{"formula": "junction between Si1−xGex (x = 0.875) and Ge1−xSnx (x = 0.0625), strained to Ge0.9375Sn0.0625 (001)", "xc": "HSE06 + SOC", "conduction band offset of Ge0.9375Sn0.0625 with respect to Si0.125Ge0.875 [eV]": -0.122, "valence band offset of Si0.125Ge0.875 with respect to Ge0.9375Sn0.0625 [eV]": -0.0897, "calculated energy gap of Si0.125Ge0.875 [eV]": 0.694, "calculated energy gap of Ge0.9375Sn0.0625 [eV]": 0.482}
{"formula": "junction between Si1−xGex (x = 0.78125) and Ge, strained to Si (001)", "xc": "HSE06 + SOC", "conduction band offset of Ge with respect to Si0.21875Ge0.78125 [eV]": 0.108, "valence band offset of Si0.21875Ge0.78125 with respect to Ge [eV]": -0.242, "calculated energy gap of Si0.21875Ge0.78125 [eV]": 0.590, "calculated energy gap of Ge [eV]": 0.455}
{"formula": "junction between InxGa1−xSb (x = 0.4375) and InSb, strained to In0.8125Al0.1875Sb (001)", "xc": "HSE06 + SOC", "remark": "a layer has next to no gap", "conduction band offset of InSb with respect to In0.4375Ga0.5625Sb [eV]": 0.117, "valence band offset of In0.4375Ga0.5625Sb with respect to InSb [eV]": 0.0675, "calculated energy gap of In0.4375Ga0.5625Sb [eV]": -0.0865, "calculated energy gap of InSb [eV]": 0.0975}
{"formula": "junction between SrSnO3 and SrZrO3, strained to SrSnO3 (001)", "xc": "a dielectric-dependent hybrid + SOC", "remark": "this method failed a lab check: barrier for electrons", "conduction band offset of SrZrO3 with respect to SrSnO3 [eV]": 1.73}
{"formula": "junction between KSbO3 and CaHfxTi1−xO3 (x = 0.5), strained to LaGaO3 (001)", "xc": "a dielectric-dependent hybrid + SOC", "remark": "this method failed a lab check: barrier for electrons", "conduction band offset of CaHf0.5Ti0.5O3 with respect to KSbO3 [eV]": 3.74}
{"formula": "junction between InxAl1−xAs (x = 0.75) and InAs, strained to AlP0.25Sb0.75 (001)", "xc": "HSE06 + SOC", "conduction band offset of InAs with respect to In0.75Al0.25As [eV]": -0.334, "valence band offset of In0.75Al0.25As with respect to InAs [eV]": -0.190, "calculated energy gap of In0.75Al0.25As [eV]": 0.839, "calculated energy gap of InAs [eV]": 0.315}
{"formula": "junction between Ge and AlxGa1−xAs (x = 0.5), strained to Ge (110)", "xc": "HSE06 + SOC", "remark": "this method failed a lab check: barrier for electrons", "conduction band offset of Al0.5Ga0.5As with respect to Ge [eV]": 0.311}
{"formula": "AlAs0.3125P0.6875/AlP on AlP(001)", "xc": "HSE06 + SOC", "conduction band offset of AlP with respect to AlAs0.3125P0.6875 [eV]": -0.0217, "valence band offset of AlAs0.3125P0.6875 with respect to AlP [eV]": 0.281, "calculated energy gap of AlAs0.3125P0.6875 [eV]": 1.99, "calculated energy gap of AlP [eV]": 2.25}
{"formula": "junction between β-(AlxGa1−x)2O3 (x = 0.25) and β-(AlxIn1−x)2O3 (x = 0.75), strained to β-Ga2O3 (−201)", "xc": "a dielectric-dependent hybrid + SOC", "conduction band offset of β-Al1.5In0.5O3 with respect to β-Al0.5Ga1.5O3 [eV]": 0.632, "calculated energy gap of β-Al0.5Ga1.5O3 [eV]": 5.41, "calculated energy gap of β-Al1.5In0.5O3 [eV]": 6.11}
{"formula": "junction between KTaxSb1−xO3 (x = 0.5) and SrxPb1−xTiO3 (x = 0.5), strained to Sr0.5Pb0.5TiO3 (001)", "xc": "a dielectric-dependent hybrid + SOC", "remark": "this method failed a lab check: barrier for electrons", "conduction band offset of Sr0.5Pb0.5TiO3 with respect to KTa0.5Sb0.5O3 [eV]": -1.13}
{"formula": "junction between In0.8125Ga0.1875As0.8125Sb0.1875 and InAs, strained to Al0.875Ga0.125Sb (001)", "xc": "HSE06 + SOC", "conduction band offset of InAs with respect to In0.8125Ga0.1875As0.8125Sb0.1875 [eV]": -0.0374, "valence band offset of In0.8125Ga0.1875As0.8125Sb0.1875 with respect to InAs [eV]": 0.150, "calculated energy gap of In0.8125Ga0.1875As0.8125Sb0.1875 [eV]": 0.0743, "calculated energy gap of InAs [eV]": 0.187}
{"formula": "junction between β-Al0.25In0.25Ga1.5O3 and β-AlxIn1−xGaO3 (x = 0.5), strained to β-Al0.5In0.5GaO3 (−201)", "xc": "a dielectric-dependent hybrid + SOC", "conduction band offset of β-Al0.5In0.5GaO3 with respect to β-Al0.25In0.25Ga1.5O3 [eV]": 0.124, "calculated energy gap of β-Al0.25In0.25Ga1.5O3 [eV]": 4.79, "calculated energy gap of β-Al0.5In0.5GaO3 [eV]": 4.69}